Calculated properties

Ge monomer on bare NiAl(110)
functional: r²SCAN+rVV10
shortest adatom–Ni bond length at the global-minimum site: 2.36 Å
adatom height at the lowest-energy site, relative to the outermost atom of the clean surface: 1.78 Å
net Bader charge at the lowest-energy adsorption site: -0.16 e
magnitude of the adatom's Hirshfeld magnetic moment (spin only) at the lowest-energy site: 0.00 μ_B